Computed values

Calculations on niobium at the indium position in ZnInGaO$_4$ (R3m) (ordered approximant, net defect charge +2 e) with GGA-PBEsol (remark: its small supercell probably lowers the symmetry) yield a Nb self-force constant along the softest principal axis of 14.5 eV/Å², an intermediate principal value of the onsite force-constant tensor Φ$_{ii}$ of the niobium atom of 24.9 eV/Å² and an on-site IFC of Nb (stiffest axis) of 24.9 eV/Å².
With HSE, we obtain for Nb on Ge's site in zinc-blende GeSi (F-43m) (ordered model, charge +1, Nb relaxed off the site) (remark: from a small supercell, whose images affect the defect strongly) a Nb self-force constant along the softest principal axis of 7.1 eV/Å², an intermediate principal value of the onsite force-constant tensor Φ$_{ii}$ of the niobium atom of 17.6 eV/Å² and an on-site IFC of Nb (stiffest axis) of 17.6 eV/Å².
Calculations on Nb on Al's site in alpha-Al2O3 (R-3c) (charge +2) with r²SCAN yield a Nb self-force constant along the softest principal axis of 30.6 eV/Å², an intermediate principal value of the onsite force-constant tensor Φ$_{ii}$ of the niobium atom of 39.6 eV/Å² and an on-site IFC of Nb (stiffest axis) of 39.6 eV/Å².
With GGA-PBEsol, we obtain for niobium at the magnesium position in rock-salt MgO (neutral defect with 3 unpaired electrons) a direction-independent on-site spring constant k of niobium of 22.3 eV/Å².
With r²SCAN, we obtain for niobium at the indium position in zinc-blende InP (F$\bar{4}$3m) (defect charge of +2) a direction-independent on-site spring constant k of niobium of 16.4 eV/Å².
With HSE, we obtain for niobium at the carbon position in 3C-SiC (relaxed off-site Nb configuration, +1 charge state) (remark: from a small supercell, whose images affect the defect strongly) a Nb self-force constant along the softest principal axis of 16.7 eV/Å², an intermediate principal value of the onsite force-constant tensor Φ$_{ii}$ of the niobium atom of 34.2 eV/Å² and an on-site IFC of Nb (stiffest axis) of 34.2 eV/Å².